Calculations on Ba$_2$Cu$_2$GaF$_{12}$ (P$\bar{1}$) with r²SCAN yield a Bader partial charge averaged over Ba sites of 1.77 e, a Bader partial charge averaged over Cu sites of 1.60 e, a Bader partial charge averaged over Ga sites of 2.20 e and a Bader partial charge averaged over F sites of -0.75 e.
With r2SCAN+rVV10, we obtain for Cs2MgCd2Se4 (C2/m) an energy above the ground-state hull of 47 meV atom⁻¹, an energy of cohesion of 3.04 eV atom⁻¹ and a density of 5.08 g cm⁻³.
Calculations on ZnMn$_2$Se$_4$ (Fd$\bar{3}$m) with r²SCAN yield an average volume of zinc atoms by Bader partitioning of 15.1 Å3, an average volume of manganese atoms by Bader partitioning of 11.2 Å3 and an average volume of selenium atoms by Bader partitioning of 28.4 Å3.
With r²SCAN, we obtain for Ni$_5$Rh$_6$Pt (Cmmm) a magnetic polarization J of 0.76 T and a degree of spin polarisation at the Fermi energy of -32 %.
With r2SCAN+rVV10, we obtain for Y4SbAsTe2 (P2/m) a Fermi-level density of states g(E$_F$) in the presence of SOC of 0.40 per eV per atom.
Calculations on FeZrTe (F$\bar{4}$3m) with r2SCAN shifted to the HSE06 gap yield a direct-transition absorption coefficient α(589 nm) of 0.00 per μm and a maximum theoretical PV efficiency for a 0.5-micrometer-thick absorber (direct absorption only) of 7.1 %.
Calculations on Cu$_3$GaTe$_4$ (Pmn2$_1$) with r2SCAN+rVV10 yield a plasma frequency of 3.18 eV, a root mean square (RMS) electron velocity on the Fermi surface of 4.32 ×10⁵ m/s, a resistivity–mean free path product (ρλ) of 22.0 ×10⁻¹⁶ Ω m², a smallest principal plasma frequency of 2.89 eV, an ω$_p$,max of 3.35 eV and a ρλ along the most favorable axis of 19.7 ×10⁻¹⁶ Ω m².
With r²SCAN, we obtain for Sr2RhTiO6 (C2/m) a ρ × λ (worst axis) of 29.4 ×10⁻¹⁶ Ω m² and a spin polarization of the current of -100 %.
With r²SCAN, we obtain for Ba3Ga5 (Cmcm) a volume-normalized absorption cross section of a small nanosphere in water (400–700 nm) of 14 μm²/μm³ and a volume-normalized absorption cross section of a small nanosphere in water (700–1350 nm) of 6.0 μm²/μm³.
Calculations on LaTiGe (I4/mmm) with r²SCAN yield a La 5d contribution to N(E$_F$) in states per eV per La atom of 0.56, a La 4f contribution to N(E$_F$) in states per eV per La atom of 0.046, a Ti 3d contribution to N(E$_F$) in states per eV per Ti atom of 0.57, a Ge 4s contribution to N(E$_F$) in states per eV per Ge atom of 0.003 and a Ge 4p contribution to N(E$_F$) in states per eV per Ge atom of 0.12.
With r2SCAN+rVV10, we obtain for Cu(C$_3$H$_4$O$_3$N)$_2$·2H$_2$O (P$\bar{1}$) a calculated E$_g$ (direct) of 1.60 eV.
Calculations on La2Rh5Zn2Bi (P4/mbm) with r²SCAN yield an interband ε$_2$ at 3 eV of 15 and an interband ε$_2$ at 5 eV of 9.9.
With r2SCAN+rVV10, we obtain for Cs$_2$TaCl$_6$ (Fm$\bar{3}$m) a magnetic polarization J of 0.044 T.
Calculations on MnIn$_2$OsO$_8$ (Cmmm) with r2SCAN+U yield a Mn-projected spin moment magnitude from a calculation with spin-orbit coupling of 3.39 μ_B and an Os-projected spin moment magnitude from a calculation with spin-orbit coupling of 0.38 μ_B.
Calculations on NiPd$_3$ (P6$_3$/mmc) with r²SCAN yield a Ni 3d orbital occupancy per atom of 8.6, an occupied Ni 3d band centre relative to E$_F$ of -2.47 eV, a Pd 4d orbital occupancy per atom of 9.3 and an occupied Pd 4d band centre relative to E$_F$ of -2.78 eV.
Calculations on YRu2Al2B (P4/mmm) with r²SCAN yield a N(E$_F$) of 0.39 per eV per atom.
Calculations on Sn$_5$O$_6$ (P2$_1$/c) with r2SCAN+rVV10 yield a Bader partial charge averaged over Sn sites of 1.59 e and a Bader partial charge averaged over O sites of -1.32 e.
Calculations on Sc$_4$Pt$_5$Cu (P4/mmm) with r²SCAN yield a volume per atom of 16.8 Å3/atom.
With r²SCAN, we obtain for EuGe(PO$_4$)$_2$ (C2/m) an E(VB) − E(VB−1) in the spin channel of the valence-band maximum of 0.00 eV.
Calculations on CoPt2Te6 (P-31m) with r2SCAN+rVV10 yield a volume per atom of 24.1 Å3/atom.
Calculations on Ti8O13 (R-3) with r2SCAN+U yield a modulus of rigidity (G) of 66.6 GPa, an E of 176 GPa, a Poisson's ratio ν of 0.32, a density of 3.88 g cm⁻³, a bulk modulus under hydrostatic loading of 162 GPa and a universal anisotropy index (5G_V/G$_R$ + K$_V$/K$_R$ − 6) of 0.32.
Calculations on CsRbCN$_2$ (Cm) with r²SCAN yield a Cs 5p orbital occupancy per atom of 5.9, a cesium 5p band centre (filled states only, valence band top at zero) of -8.37 eV, a Rb 4p orbital occupancy per atom of 6.0, a rubidium 4p band centre (filled states only, valence band top at zero) of -11.25 eV, a C 2p orbital occupancy per atom of 2.0 and a carbon 2p band centre (filled states only, valence band top at zero) of -4.30 eV.
With r2SCAN+rVV10, we obtain for BaSrPt$_2$As$_2$ (P$\bar{3}$m1) an average volume of barium atoms by Bader partitioning of 25.9 Å3, an average volume of strontium atoms by Bader partitioning of 18.4 Å3, an average volume of platinum atoms by Bader partitioning of 27.2 Å3 and an average volume of arsenic atoms by Bader partitioning of 24.0 Å3.
Calculations on C$_{11}$H$_{11}$N$_3$O$_2$S (P$\bar{1}$) with r2SCAN+rVV10 yield a B/G of 2.90, a longitudinal sound velocity of 3.43 km s⁻¹, a shear-wave speed c$_s$ of 1.67 km s⁻¹, an average sound velocity of 1.88 km s⁻¹, a Debye temperature of 263 K and a minimum lattice thermal conductivity of 0.83 W m⁻¹ K⁻¹.